* gas-phase reaction CoCp(CO)2 + C6H5OH → Co(OC6H5)(CO)2 + CpH, second reactant: a molecular model of a phenolic hydroxyl; surface modeled: an oxidised carbon mask, or a resist: r2SCAN-D4//ωB97X-D3(BJ) (remark: not checked against measurements; the saddle lies below the separated products) TS enthalpy relative to isolated reactants (triplet surface, T = 298 K) 116.3 kJ/mol
* gas-phase reaction Ru(Me-amd)2(CO)2 + NH3 → Ru(NH2)(Me-amd)(CO)2 + HMe-amd, Me-amd: N,N'-dimethylacetamidinato: PBE0-D3(BJ) (remark: not checked against measurements; the saddle lies below the separated products; the reactants first form a complex; the barrier from the reactants' complex may be much higher) enthalpy of activation at 298 K (one step, relative to separated reactants) -19.9 kJ/mol, activation entropy at 298 K and 1 bar for a single step, relative to separated reactants -171 J/(mol K)
* the gas-phase reaction Ni(tmeda)Cl2 → Ni(CH3N(CH2)CH2CH2N(CH3)CH3)Cl + HCl, tmeda: tetramethylethylenediamine: ωB97M-V//PBE0-D3(BJ) (remark: this method missed its lab check on main-group barriers; the saddle lies below the separated products; a bond opens before this saddle, over an unknown barrier) enthalpy barrier at 298 K for one step 220.7 kJ/mol
* the gas-phase reaction CoCp(CO)2 + NH3 → Co(NH2)(CO)2 + CpH: ωB97M-V (remark: not checked against measurements; the products need a change of spin; the barrier from the reactants' complex may be much higher) enthalpy of activation at 298 K (one step, relative to separated reactants) 191.1 kJ/mol, activation Gibbs energy ΔG‡ at 298 K and 1 bar for a single step, with separated reactants as the zero of energy 234 kJ/mol, activation Gibbs energy ΔG‡ at 500 K and 1 bar for a single step, with separated reactants as the zero of energy 266 kJ/mol, activation Gibbs energy ΔG‡ at 700 K and 1 bar for a single step, with separated reactants as the zero of energy 297 kJ/mol, activation entropy at 298 K and 1 bar for a single step, relative to separated reactants -145 J/(mol K)